individual chlorine adatom on the surface of monolayer 1T-HfS₂ by r2SCAN+rVV10 → dTS(ad–S), shortest, lowest-barrier hop 2.45 Å, vertical distance above the clean surface's outermost atom at the saddle of the minimum-barrier hop 2.03 Å, net Bader charge at the saddle point of the lowest-energy hopping path -0.31 e, Hirshfeld spin moment (absolute value) of the diffusing adatom at the top of the lowest hopping barrier 0.50 μB
a-In–Ga–Zn–O with cation ratio In:Ga:Zn = 1:4:1, O atom (bonded to 3 Ga at 1.90 to 1.94 Å), defect-free, quenched sample 7 by HSE06 on r2SCAN geometries (remark: such values missed their lab check; a learned potential made the glass) → ¹⁷O NMR quadrupolar coupling parameter C_Q 5.66 MHz
distorted form of the adsorbate-free c-TaN(100) surface, Cl atom (bonded to 2 Ta of the surface) of reacted SiCl2 (split into ClSi (on N and Ta) and Cl (on Ta)), coverage 0.65 per nm² by RPBE ΔSCF on r2SCAN+rVV10 geometries (remark: its lab check passed, but had no case like this; the thin slab distorts; the surface is metastable, as it has a lower form; includes a rearrangement of the slab; the slab is probably too thin, so it may be 0.4 eV off; other products may be lower) → BE(Cl 2p3/2) relative to the Fermi edge with single-line experimental calibration 199.11 eV
ScAl (Pm-3m), B interstitial migration, at the highest saddle for diffusion in three dimensions, B next to 3 Al and 2 Sc, host Al displaced off the lattice sites by DFT-r2SCAN → QTAIM atomic charge q(B) -2.67 e, V_Bader(B) 21.0 Å3
monoclinic HfO₂, point defect As_Hf, charge +1, no free-carrier scattering, 1e20 defects/cm³ by HSE06 (partly with r2SCAN force constants) + T-matrix and Boltzmann transport (remark: the same calculation in r2SCAN missed its lab check on dopants that give free carriers; the defect's scattering is probably a little low; the host's anharmonic force constants fit less well than usual) → avg. phonon-defect scattering rate (ΔIFC only, f = 1.5 THz) 2.0 ns⁻¹, avg. phonon-defect scattering rate (ΔIFC only, f = 2 THz) 10 ns⁻¹, avg. phonon-defect scattering rate (ΔIFC only, f = 3 THz) 69 ns⁻¹, avg. phonon-defect scattering rate (ΔIFC only, f = 4 THz) 68 ns⁻¹, avg. phonon-defect scattering rate (ΔIFC only, f = 6 THz) 80 ns⁻¹, avg. phonon-defect scattering rate (ΔIFC only, f = 8 THz) 130 ns⁻¹
*CH₃CH₂OH → *CH₃CH₂O + *H on Ru(0001) predosed with chlorine to 5.9 atoms nm⁻², 1.02 nm² cell by r2SCAN+rVV10//rev-vdW-DF2 (remark: the same calculation in rev-vdW-DF2 missed its lab check on clean surfaces' barriers) → intrinsic activation energy of the surface step, from the adsorbed reactant 1.06 eV, reverse reaction barrier with respect to separately adsorbed products 1.07 eV, ΔETS relative to the clean surface (gas-phase reference for both) 0.15 eV
bilayer of GaSe-type GaInSe2 (Se-Ga-In-Se from the bottom) on SnSe2 in AbC CbbC stacking, sites lettered from the bottom, anions in capitals, strained to a common lattice by rev-vdW-DF2 (remark: not checked against measurements; sensitive to the choice of valence shells) → energy relative to AbC AccA stacking 82.43 meV per unit cell, van der Waals gap (distance between facing atomic planes) 3.793 Å
H-covered GaAs(110) at a coverage of 4.4 H atoms/nm², starting from the clean surface, reaction 1/2 H2(g) → H(surface), 1.35 nm² cell by r2SCAN+rVV10 (remark: this method missed its lab check on metals) → mean reaction energy between zero coverage and this coverage -0.16 eV, mean reaction energy between 3.0 nm⁻² and this coverage -0.24 eV